compound  symmetry  system  functional  remark  result
orthorhombic copper zinc silicon sulfide  Pmn21, #31  at 10 GPa  r2SCAN meta-GGA  -  maximum distance from Cu to its first-shell neighbors 2.225 angstrom; ΔV/V -8.868 %
orthorhombic Cu2SiO3  Cmc21, #36  -1.6% biaxial strain in the (100) plane  rVV10  -  maximum distance from Cu to its first-shell neighbors 1.894 angstrom; out-of-plane strain ε_⊥ for the (100) orientation 2.209 %
triclinic CuBiW2O8  P1, #1  +0.5% biaxial strain in the (001) plane  DFT (PBEsol)  -  maximum distance from Cu to its first-shell neighbors 1.834 angstrom; out-of-plane strain ε_⊥ for the (001) orientation -0.608 %
orthorhombic copper germanium telluride  Imm2, #44  +2% biaxial strain in the (010) plane  r2SCAN meta-GGA  -  maximum distance from Cu to its first-shell neighbors 2.588 angstrom; out-of-plane strain ε_⊥ for the (010) orientation -1.286 %
MgCu2SiS4  Pmn21  -  r2SCAN meta-GGA  -  maximum distance from Cu to its first-shell neighbors 2.320 angstrom
orthorhombic Au3Cu5  Cmmm, #65  -2.4% biaxial strain in the (001) plane  r2SCAN meta-GGA  -  maximum distance from Cu to its first-shell neighbors 2.735 angstrom; out-of-plane strain ε_⊥ for the (001) orientation 3.455 %
triclinic SrCuAgGeS3Se  P1, #1  -  DFT (PBEsol)  -  maximum distance from Cu to its first-shell neighbors 2.461 angstrom
monoclinic Cu2HgSiSeTe3  Cm, #8  -2.4% uniaxial strain along [100]  r2SCAN meta-GGA  -  maximum distance from Cu to its first-shell neighbors 2.579 angstrom; average strain perpendicular to the loading direction 0.752 %
monoclinic Ir2Rh2Cu  Cm, #8  at 5 GPa  r2SCAN meta-GGA  -  maximum distance from Cu to its first-shell neighbors 2.674 angstrom; ΔV/V -1.633 %
CuSnF6  P-1  -1.5% uniaxial strain along [010]  HSE06 hybrid DFT  -  maximum distance from Cu to its first-shell neighbors 1.939 angstrom; average strain perpendicular to the loading direction 0.072 %
orthorhombic copper(I) dicyanamide  Cmcm, #63  -1% biaxial strain in the (010) plane  HSE06+D3  -  maximum distance from Cu to its first-shell neighbors 1.808 angstrom; out-of-plane strain ε_⊥ for the (010) orientation 2.294 %
orthorhombic BaCu3O4  Cmmm, #65  +3% uniaxial strain along [001]  r2SCAN meta-GGA  doubtful: two programs disagree under PBEsol  maximum distance from Cu to its first-shell neighbors 1.932 angstrom